DFT results

Calculations on a dilute Re dopant in hexagonal ditantalum nitride (space group P-31m) with r²SCAN yield an E_sol(Re_Ta) of 1.70 eV, an enthalpy of solution of Re substituting for Ta at the solubility limit of 2.33 eV, a change in supercell volume on replacing one tantalum atom with rhenium of -2.4 Å^3 and a solute–vacancy binding energy of Re substituting for Ta of 1.00 eV.